Calculated properties

Formula	Case	Theory	Remark	Surface energy (mean of both faces, relative to the crystal and free H2O at 0 K) [J/m²]	Energy change from the bare film (per H2O taken up, negative if favorable) [eV]
a free-standing (-201) film of 6 cation layers cut from θ (C2/m) Al2O3	indexed on a 11.8 × 2.9 × 5.6 Å cell, 2×1 cell, with 2 H2O taken up on each face per 41 Å² cell	one-shot HSE06 on r2SCAN+rVV10 orbitals and geometries	the same calculation in r2SCAN+rVV10 missed its lab check	-0.10	-1.737